{"formula": "Si(100)-(2×1), with one OH and one H on each dimer, and every OH on the same side of the row", "case": "surface Si atom (bonded to 3 Si, and to Si of the adsorbate; 1.5 Å below the adsorbate-free surface's top heavy atom) beside reacted SiH2 (turned into H3OSi (with OH from the slab, on Si)), coverage 0.85 per nm²", "xc": "r2SCAN ΔSCF on r2SCAN+rVV10 geometries", "remark": "its lab check passed, but had no case like this; the surface is metastable, as it has a lower form; other products may be lower", "Si 2p3/2 core-level binding energy (CLBE, from the surface's pre-adsorption vacuum level, aligned to one measured peak) [eV]": 103.56, "Si 2p3/2 BE shift from the substrate signal [eV]": -0.01, "Si 2p3/2 BE shift from the substrate line (initial-state part only) [eV]": -0.15, "final-state (screening) contribution to the Si 2p3/2 binding energy shift from the substrate line [eV]": 0.14}
{"formula": "bare β-Si3N4(0001)", "case": "surface Si atom (bonded to 3 N, and to Cl of the adsorbate; 0.3 Å below the adsorbate-free surface's top heavy atom) beside the adsorbed product of the step SiCl3* → SiCl2* + Cl* (earlier: Si2Cl6 dissociates at its bond to SiCl3; SiCl3 = trichlorosilyl), coverage 0.67 per nm²", "xc": "r2SCAN ΔSCF on r2SCAN+rVV10 geometries", "remark": "its lab check passed, but had no case like this; the surface is metastable, as it has a lower form; the product may have lower forms", "Si 2p3/2 core-level binding energy (CLBE, from the surface's pre-adsorption vacuum level, aligned to one measured peak) [eV]": 107.19, "Si 2p3/2 BE shift from the substrate signal [eV]": 0.38, "Si 2p3/2 BE shift from the substrate line (initial-state part only) [eV]": 0.44, "final-state (screening) contribution to the Si 2p3/2 binding energy shift from the substrate line [eV]": -0.06}
{"formula": "clean C54-TiSi2(001)", "case": "surface Si atom (bonded to 2 Si and 3 Ti, and to C of the adsorbate; level with the adsorbate-free surface's top heavy atom) beside intact adsorbed COS, 0.64 nm⁻² coverage", "xc": "r2SCAN ΔSCF on r2SCAN+rVV10 geometries", "remark": "its lab check passed, but had no case like this; the thin slab distorts; the surface is metastable, as it has a lower form; partly dissociated, with a bond stretched by over 18%", "E_B(Si 2p3/2) (E_F = 0, calibrated to one experimental line) [eV]": 99.39, "Si 2p3/2 BE shift from the substrate signal [eV]": 0.42, "Si 2p3/2 BE shift from the substrate line (initial-state part only) [eV]": 0.41, "final-state (screening) contribution to the Si 2p3/2 binding energy shift from the substrate line [eV]": 0.01}
{"formula": "bare CoSi2(111) slab whose topmost trilayer is Si–Co–Si", "case": "surface Si atom (bonded to 4 Co and Si, and to Ti of the adsorbate; 1.5 Å below the adsorbate-free surface's top heavy atom) beside reacted TiBr4 (split into Br3Ti (on Co and Si) and Br (on Co and Si)), 0.91 nm⁻² coverage", "xc": "r2SCAN ΔSCF on r2SCAN+rVV10 geometries", "remark": "its lab check passed, but had no case like this; other products may be lower", "E_B(Si 2p3/2) (E_F = 0, calibrated to one experimental line) [eV]": 99.53, "Si 2p3/2 BE shift from the substrate signal [eV]": 0.14, "Si 2p3/2 BE shift from the substrate line (initial-state part only) [eV]": 0.15, "final-state (screening) contribution to the Si 2p3/2 binding energy shift from the substrate line [eV]": -0.01}
{"formula": "Si0.5Ge0.5(100)-p(2×2) (clean, asymmetric-dimer model)", "case": "surface Si atom (bonded to Si and 2 Ge, and to F of the adsorbate; 0.4 Å below the adsorbate-free surface's top heavy atom; one of 2 alike) beside reacted XeF2 (split into Xe (with no bond to the surface) and 2 × F (on Si)), 0.82 nm⁻² coverage", "xc": "HSE06 ΔSCF on r2SCAN+rVV10 geometries", "remark": "its lab check passed, but had no case like this; one random arrangement of the alloy; other products may be lower", "Si 2p3/2 core-level binding energy (CLBE, from the surface's pre-adsorption vacuum level, aligned to one measured peak) [eV]": 105.01, "Si 2p3/2 BE shift from the substrate signal [eV]": 0.78}
{"formula": "(101)-oriented α-cristobalite SiO2 with 4.9 × 10¹⁴ surface Si-CH3 groups/cm²", "case": "surface Si atom (bonded to 3 O, and to O of the adsorbate; 2.3 Å below the adsorbate-free surface's top heavy atom) beside reacted RuO4 (turned into CH3O4Ru (with CH3 from the slab, on Si)), 0.61 nm⁻² coverage", "xc": "HSE06 ΔSCF on r2SCAN+rVV10 geometries", "remark": "its lab check passed, but had no case like this; other products may be lower", "Si 2p3/2 core-level binding energy (CLBE, from the surface's pre-adsorption vacuum level, aligned to one measured peak) [eV]": 107.49, "Si 2p3/2 BE shift from the substrate signal [eV]": 0.02}
{"formula": "bare (010) β-Ga2O3", "case": "Si atom (in SiH3; bonded to 3 H, and to O of the surface) of reacted SiH4 (split into SiH3 (on O) and H (on Ga)), 0.73 nm⁻² coverage", "xc": "r2SCAN ΔSCF on r2SCAN+rVV10 geometries", "remark": "its lab check passed, but had no case like this; the surface is metastable, as it has a lower form; other products may be lower", "Si 2p3/2 core-level binding energy (CLBE, from the surface's pre-adsorption vacuum level, aligned to one measured peak) [eV]": 107.13}
{"formula": "pristine (010) facet of Pnma NiSi (smallest lattice constant b)", "case": "surface Si atom (bonded to 4 Ni and Si, and to S of the adsorbate; 0.1 Å above the adsorbate-free surface's top heavy atom; one of 2 alike) beside intact adsorbed SF4, 0.89 nm⁻² coverage", "xc": "r2SCAN ΔSCF on r2SCAN+rVV10 geometries", "remark": "its lab check passed, but had no case like this; the thin slab distorts; the surface is metastable, as it has a lower form; at best metastable, as a reacted form is lower", "E_B(Si 2p3/2) (E_F = 0, calibrated to one experimental line) [eV]": 99.21, "Si 2p3/2 BE shift from the substrate signal [eV]": -0.36, "Si 2p3/2 BE shift from the substrate line (initial-state part only) [eV]": -0.25, "final-state (screening) contribution to the Si 2p3/2 binding energy shift from the substrate line [eV]": -0.11}
{"formula": "clean monoclinic ZrO2(-111) surface", "case": "Si atom (bonded to 3 Cl and Si) of intact adsorbed Si2Cl6, 0.75 nm⁻² coverage", "xc": "r2SCAN ΔSCF on r2SCAN+rVV10 geometries", "remark": "its lab check passed, but had no case like this; at best metastable, as a reacted form is lower", "Si 2p3/2 core-level binding energy (CLBE, from the surface's pre-adsorption vacuum level, aligned to one measured peak) [eV]": 107.50}
{"formula": "bare AlN(10-10)", "case": "Si atom (in C5H16NSi2; bonded to N and 2 C, and to N of the surface) of reacted SiMe3(NHSiMe3) (split into C5H16NSi2 (on Al and N) and CH3 (on Al)), coverage 0.59 per nm²", "xc": "r2SCAN ΔSCF on r2SCAN+rVV10 geometries", "remark": "its lab check passed, but had no case like this; other products may be lower", "Si 2p3/2 core-level binding energy (CLBE, from the surface's pre-adsorption vacuum level, aligned to one measured peak) [eV]": 106.26}
{"formula": "hydroxylated wurtzite ZnO(0001), with 5.6 bridging OH per nm²", "case": "Si atom (bonded to 3 H and N, and to O of the surface; one of 2 alike) of intact adsorbed trisilylamine, coverage 0.92 per nm²", "xc": "r2SCAN ΔSCF on r2SCAN+rVV10 geometries", "remark": "its lab check passed, but had no case like this; the slab has an unscreened polarization field; the slab's own field lowers the top's lines by roughly 0.2 eV against the substrate's; at best metastable, as a reacted form is lower; a bond of the surface opens", "Si 2p3/2 core-level binding energy (CLBE, from the surface's pre-adsorption vacuum level, aligned to one measured peak) [eV]": 104.37}
{"formula": "bare anatase-phase TiO2 (101) substrate", "case": "Si atom (bonded to 3 C and Cl) of intact adsorbed SiMe3Cl, 0.86 nm⁻² coverage", "xc": "r2SCAN ΔSCF on r2SCAN+rVV10 geometries", "remark": "its lab check passed, but had no case like this; at best metastable, as a reacted form is lower", "Si 2p3/2 core-level binding energy (CLBE, from the surface's pre-adsorption vacuum level, aligned to one measured peak) [eV]": 106.80}